First-principles data

Task: estimate the DFT (LDA) result for monoclinic Mg1 Pb4 S4 Se1 (C2/m, No. 12).
Answer: mh* (harmonic average over directions) 0.165 m₀

Q: What does MS0 give for Sb2PS2 (C2/m)?
A: The mh* (harmonic average over directions) is 0.387 m₀.

Task: estimate the WC result for tetragonal Se3 Sr1 (P-421m, No. 113) (remark: doubtful).
Answer: mh* (harmonic average over directions) 0.908 m₀

Task: estimate the DFT-PBEsol result for trigonal Ag1 Cd1 La1 P2 (P3m1, No. 156).
Answer: mh* (harmonic average over directions) 0.238 m₀, Voigt–Reuss–Hill shear modulus 38.96 GPa, Young's modulus (Voigt–Reuss–Hill average) 101.0 GPa, elastic constant C11 154.2 GPa and elastic constant C12 50.12 GPa

Q: What does PBEsol+U give for tetragonal titanium orthosilicate (I-4m2, No. 119) (remark: doubtful)?
A: The mh* (harmonic average over directions) is 3.527 m₀.

Task: estimate the HSE12s+SOC result for monoclinic Nb1 O4 Tl1 (P2/c, No. 13) (remark: doubtful).
Answer: mh* (harmonic average over directions) 0.931 m₀

Q: What does optB88-vdW give for triclinic Al3 Ga1 S2 Te4 (P1, No. 1)?
A: The mh* (harmonic average over directions) is 0.531 m₀.

Q: What does MVS give for NaAlSeS (C2)?
A: The mh* (harmonic average over directions) is 1.683 m₀.

Q: What does r²SCAN+rVV10 give for triclinic Ge1 O7 Si1 Sn1 Ti1 (P1, No. 1)?
A: The mh* (harmonic average over directions) is 1.641 m₀.

Q: What does SOGGA give for monoclinic Ac1 K2 La1 S4 (P2/m, No. 10)?
A: The mh* (harmonic average over directions) is 0.734 m₀.

Task: estimate the r²SCAN-L result for rhombohedral As1 In1 Se1 Zn1 (R3m, No. 160).
Answer: mh* (harmonic average over directions) 0.112 m₀

Task: estimate the WC result for orthorhombic Cu1 Lu1 O1 S1 (Cmme, No. 67).
Answer: mh* (harmonic average over directions) 0.430 m₀

Task: estimate the GLLB-SC result for tetragonal Ba1 F1 S2 Y1 (P4/mmm, No. 123).
Answer: mh* (harmonic average over directions) 0.672 m₀

Task: estimate the r²SCAN+D4 result for LiCd2AlSe4 (I-4).
Answer: mh* (harmonic average over directions) 0.472 m₀

Q: What does DFT-PBEsol give for orthorhombic O8 Sc1 Sr2 Y3 (Pmn21, No. 31)?
A: The mh* (harmonic average over directions) is 2.686 m₀, the Voigt–Reuss–Hill shear modulus is 69.11 GPa, the Young's modulus (Voigt–Reuss–Hill average) is 174.7 GPa, the maximum zone-centre vibrational frequency of the computational cell is 600.3 cm⁻¹, the mixing energy relative to SrY2O4 and SrSc2O4 in the Pnma structure is 8.039 meV per atom and the Poisson's ratio (Voigt–Reuss–Hill average) is 0.264.

Q: What does SOGGA give for monoclinic Cl4 I2 Tl2 Zr1 (C2/m, No. 12)?
A: The mh* (harmonic average over directions) is 0.742 m₀.